| formula | symmetry | case | theory | calculated bandgap [eV] |
|---|---|---|---|---|
| SnZnO₃ | - | freestanding sheet, bilayer, one layer rotated by 180°, O over deeper-lying O | HSE06+D3(BJ) | 0.28 |
| PdLuLiGe | F-43m | - | r2SCAN meta-GGA | 0.49 |
| Ba2La2Cu2Se3S3 | Pm | 1 + 1 superlattice | HSE06 hybrid DFT | 1.74 |
| Pb₄Rh₃Co₃Ba₂ | P6/mmm | periodic 1/1 multilayer | BLYP | 0.00 |
| AlLaTeSe | Pm | periodic 1/1 multilayer | PBEsol+D3(BJ) | 0.32 |
| antiperovskite AlLu₃C | - | - | vdW-DF-C09 | 0.00 |
| Hf2Zr2FeCoNi2 | Amm2 | 2 + 2 superlattice | HSE06 hybrid DFT | 0.00 |
| AgAl | P-6m2 | periodic 1/1 multilayer | HISS | 0.00 |
| CrP | P6₃/mmc | - | DFT-LDA | 0.00 |
| Mn₂HfAs₂ | I4/mmm | - | vdW-DF-cx | 0.00 |
| HfY₃O | Pm-3m | - | HSE06 hybrid DFT | 0.00 |
| Ag2AuIn | P3m1 | - | GGA-PBEsol | 0.00 |